Calculated properties

[PET-OMat-S (machine-learned potential)] MgPrGa in P-62m, (10-10) surface, 6.4 Å film: surface energy per unit area = 1.0 J/m^2
[SevenNet-0 (machine-learned potential)] FePt2Zn(110) in P4/mmm, tetragonal, 3.9 Å thick: surface energy per unit area = 1.1 J/m^2
[PET-OMat-S (machine-learned potential)] La4Ag3Sn(100) in I4/mmm, tetragonal, 5.4 Å thick: surface energy per unit area = 0.6 J/m^2
[HSE] Fr2SnI4 in I4/mmm, (001) surface, 9.6 Å film: surface energy per unit area = 0.1 J/m^2